Calculated properties

Q: What does LAK ΔSCF on r2SCAN geometries give for a Ga atom (with a share of the trapped electrons; neighbours O at 1.84, 1.89 and 1.90 Å; nearest metal In at 2.60 Å; 2.03 Å from the defect) at an O vacancy holding one H (charge -1; as H on metal; the missing O was bonded to 1 Ga and 3 Zn; nearest metals Zn at 2.0 Å, Ga at 2.0 Å, In at 2.1 Å, Zn at 2.8 Å and Ga at 2.9 Å) in a-InGaZnO4 cooled at a rate of 3 × 10¹² K/s (remark: not checked against measurements; a learned potential made the glass; metals trap two of the electrons, and in HSE06 such forms are almost never as stable as charge +1; without the cell's charged background, about 0.2 eV higher per unit of positive charge)?
A: The core-electron binding energy shift ΔCEBE of Ga 2p from the Ga mean in the defect-free film is -0.75 eV.